According to DFT-r2SCAN, ScZr2ZnCu2Al3 (Amm2) (remark: doubtful) has an electrical resistivity at 300 K of 57.5 micro-ohm cm.
At the DFT-r2SCAN level, SrPt2ZnCd (I-4m2) (on the lattice of SrPt2ZnIn) shows an electrical resistivity at 300 K of 13.8 micro-ohm cm.
According to DFT-PBEsol, Ti3O (Cmmm) has an electrical resistivity at 300 K of 23.4 micro-ohm cm.
At the DFT-PBEsol level, RhAl3 (Pmmn) shows an electrical resistivity at 300 K of 17.4 micro-ohm cm.
According to DFT-r2SCAN, ScIr2Al3 (P6/mmm) (on the lattice of YIr2Al3) has an electrical resistivity at 300 K of 30.6 micro-ohm cm.
According to DFT-PBEsol, CaSrGaSi (Amm2) has an electrical resistivity at 300 K of 51.6 micro-ohm cm.
According to DFT-PBEsol, HfPdAgAl (F-43m) has an electrical resistivity at 300 K of 41.4 micro-ohm cm.
According to DFT-r2SCAN, LaIr3Pt2 (P6/mmm) has an electrical resistivity at 300 K of 30.8 micro-ohm cm.